First-principles data

With r2SCAN+U, we obtain for Ra2U2O7 (space group Cmcm) a shear modulus of elasticity of 47 GPa and a Young's modulus of 122 GPa.

With r2SCAN, we obtain for Hf2ZrO3N2 (space group Cmcm) a shear modulus of elasticity of 80 GPa and a Young's modulus of 211 GPa.